## amorphous phase of In-Ga-Zn-O with 1:4:1 cation stoichiometry, Ga atom (bonded to 4 O at 1.78 to 1.87 Å) (the lower in coupling of 2 such), defect-free, quenched sample 5
r²SCAN with semicore states results
remark: such values missed their lab check; a learned potential made the glass
⁷¹Ga NMR quadrupolar coupling parameter C_Q: -23.2 MHz

## a-Ga-Zn-O (cation ratio Ga:Zn = 1:1), Ga atom (bonded to 5 O; 2.46 Å from the defect) at interstitial H (charge -1; as a hydroxyl; nearest metals Zn at 2.2 Å, Zn at 2.4 Å, Ga at 2.5 Å, Ga at 3.0 Å and Ga at 3.0 Å)
HSE06 on r²SCAN geometries results
remark: such values missed their lab check; a learned potential made the glass; metals trap two of the electrons; includes a lasting rearrangement of the glass
⁷¹Ga NMR quadrupolar coupling parameter C_Q: 24.7 MHz

## a-In-Ga-O (cation ratio In:Ga = 1:5), Ga atom (bonded to 4 O; to 5 O without the defect; 3.37 Å from the defect) at an O vacancy (charge +2; the missing O was bonded to 3 Ga; nearest metals Ga at 2.1 Å, Ga at 2.5 Å, Ga at 2.8 Å, Ga at 3.1 Å and Ga at 3.2 Å)
r2SCAN meta-GGA results
remark: such values missed their lab check; a learned potential made the glass; the sign means little, as η is near 1
⁷¹Ga NMR quadrupolar coupling parameter C_Q: -17.9 MHz
quadrupolar asymmetry parameter η_Q: 0.90

## amorphous Ga-Zn oxide (Ga:Zn = 5:1), Ga atom (with a share of the trapped electrons; neighbours O at 1.86, 1.88 and 1.98 Å; nearest metal Ga at 2.38 Å; 1.7 Å from the defect) at an O vacancy with one H 3.9 Å away (charge -1; as H on metal; the missing O was bonded to 2 Ga and 2 Zn; the metals nearest to the vacant site are Ga at 1.4 Å, Ga at 1.7 Å, Ga at 2.1 Å, Ga at 3.0 Å and Ga at 3.6 Å)
HSE06 on r²SCAN geometries results
remark: such values missed their lab check; a learned potential made the glass; metals trap two of the electrons
⁷¹Ga NMR quadrupolar coupling parameter C_Q: -29.7 MHz
quadrupolar asymmetry parameter η_Q: 0.72

## amorphous In-Ga oxide (In:Ga = 1:1), Ga atom (bonded to 4 O; 3.04 Å from the defect) at an O vacancy holding one H (charge -1; as H on metal; the missing O was bonded to 1 In and 3 Ga; nearest metals In at 1.5 Å, Ga at 1.7 Å, Ga at 2.1 Å, Ga at 2.7 Å and Ga at 3.0 Å)
r2SCAN meta-GGA results
remark: such values missed their lab check; a learned potential made the glass; metals trap two of the electrons, and in HSE06 such forms are almost never as stable as charge +1; includes a lasting rearrangement of the glass
⁷¹Ga NMR quadrupolar coupling parameter C_Q: 14.5 MHz
quadrupolar asymmetry parameter η_Q: 0.85

## a-Ga-Zn-O (cation ratio Ga:Zn = 2:1), Ga atom (bonded to 5 O; to 4 O without the defect; 3.91 Å from the defect) at an O vacancy holding two H (charge 0; as two H on metals; the missing O was bonded to 2 Ga and 2 Zn; nearest metals Ga at 2.2 Å, Ga at 2.4 Å, Zn at 2.5 Å, Zn at 2.6 Å and Ga at 3.6 Å)
HSE06 on r²SCAN geometries results
remark: such values missed their lab check; a learned potential made the glass; the sign means little, as η is near 1
⁷¹Ga NMR quadrupolar coupling parameter C_Q: 14.4 MHz

## melt-quenched amorphous InGaZnO4 (quench rate 3 K/ps), Ga atom (bonded to 4 O; 3.22 Å from the defect) at interstitial H (charge -1; as H on metal; nearest metals Zn at 1.6 Å, Ga at 1.7 Å, Zn at 3.0 Å, Ga at 3.2 Å and In at 3.3 Å)
LAK on r²SCAN geometries results
remark: such values missed their lab check; a learned potential made the glass; usually not the lowest form at this charge
⁷¹Ga NMR quadrupolar coupling parameter C_Q: -19.6 MHz

## amorphous Ga2O3, Ga atom (bonded to 5 O; 2.75 Å from the defect) at interstitial H (charge +1; as a hydroxyl; nearest metals Ga at 2.3 Å, Ga at 2.6 Å, Ga at 2.7 Å, Ga at 2.7 Å and Ga at 2.9 Å)
HSE06 on r²SCAN geometries results
remark: such values missed their lab check; a learned potential made the glass
⁷¹Ga NMR quadrupolar coupling parameter C_Q: 19.0 MHz

## amorphous phase of In-Ga-Zn-O with 3:2:1 cation stoichiometry, Ga atom (bonded to 6 O at 1.88 to 2.31 Å), defect-free, quenched sample 6
LAK on r²SCAN geometries results
remark: such values missed their lab check; a learned potential made the glass
⁷¹Ga NMR quadrupolar coupling parameter C_Q: -25.5 MHz

## amorphous phase of In-Ga-Zn-O with 1:2:1 cation stoichiometry, Ga atom (bonded to 5 O; 3.38 Å from the defect) at interstitial H (charge -1; as H on metal; nearest metals Zn at 1.7 Å, Ga at 1.9 Å, Zn at 2.4 Å, Ga at 2.5 Å and In at 3.4 Å)
HSE06 on r²SCAN geometries results
remark: such values missed their lab check; a learned potential made the glass; usually not the lowest form at this charge
⁷¹Ga NMR quadrupolar coupling parameter C_Q: 17.9 MHz

## amorphous phase of In-Ga-Zn-O with 1:3:2 cation stoichiometry, Ga atom (with a share of the trapped electrons; neighbours O at 1.91, 1.91 and 1.98 Å; nearest metal In at 2.68 Å; 2.96 Å from the defect) at interstitial H (charge -1; as a hydroxyl; nearest metals Ga at 2.4 Å, Zn at 2.4 Å, In at 2.7 Å, Ga at 3.0 Å and Ga at 3.0 Å)
LAK on r²SCAN geometries results
remark: such values missed their lab check; a learned potential made the glass; metals trap two of the electrons, and in HSE06 such forms are almost never as stable as charge +1; the sign means little, as η is near 1
⁷¹Ga NMR quadrupolar coupling parameter C_Q: -21.3 MHz
quadrupolar asymmetry parameter η_Q: 0.93

## a-In-Ga-O (cation ratio In:Ga = 1:2), Ga atom (bonded to 5 O at 1.88 to 1.94 Å), defect-free, quenched sample 4
LAK on r²SCAN geometries results
remark: such values missed their lab check; a learned potential made the glass
⁷¹Ga NMR quadrupolar coupling parameter C_Q: 9.1 MHz

## amorphous In-Ga-Zn oxide (In:Ga:Zn = 2:3:1), Ga atom (bonded to 5 O; 3.25 Å from the defect) at an O vacancy with one H 2.1 Å away (charge -1; as H on metal; the missing O was bonded to 1 In and 2 Ga; the metals nearest to the vacant site are Ga at 1.6 Å, Ga at 1.6 Å, In at 2.3 Å, Ga at 3.5 Å and Ga at 3.8 Å)
HSE06 on r²SCAN geometries results
remark: such values missed their lab check; a learned potential made the glass; metals trap two of the electrons, and in HSE06 such forms are almost never as stable as charge +1
⁷¹Ga NMR quadrupolar coupling parameter C_Q: 15.5 MHz

## a-In-Ga-O (cation ratio In:Ga = 2:1), Ga atom (bonded to 4 O; to 5 O without the defect; 3.98 Å from the defect) at an O vacancy holding two H (charge 0; as two H on metals; the missing O was bonded to 2 In and 2 Ga; nearest metals Ga at 2.0 Å, Ga at 2.0 Å, In at 2.6 Å, In at 2.6 Å and Ga at 3.5 Å)
r2SCAN meta-GGA results
remark: such values missed their lab check; a learned potential made the glass
⁷¹Ga NMR quadrupolar coupling parameter C_Q: 23.9 MHz
quadrupolar asymmetry parameter η_Q: 0.60

## amorphous phase of In-Ga-Zn-O with 1:3:6 cation stoichiometry, Ga atom (bonded to 4 O; 3.04 Å from the defect) at an O vacancy holding one H (charge +1; as H on metal; the missing O was bonded to 1 Ga and 3 Zn; nearest metals Zn at 1.6 Å, Ga at 2.3 Å, Zn at 2.5 Å, Ga at 3.0 Å and Zn at 3.2 Å)
r2SCAN meta-GGA results
remark: such values missed their lab check; a learned potential made the glass
⁷¹Ga NMR quadrupolar coupling parameter C_Q: -15.2 MHz
quadrupolar asymmetry parameter η_Q: 0.78

## a-Ga-Zn-O (cation ratio Ga:Zn = 1:2), Ga atom (bonded to 5 O at 1.86 to 2.05 Å), defect-free, quenched sample 5
LAK on r²SCAN geometries results
remark: such values missed their lab check; a learned potential made the glass
⁷¹Ga NMR quadrupolar coupling parameter C_Q: 13.4 MHz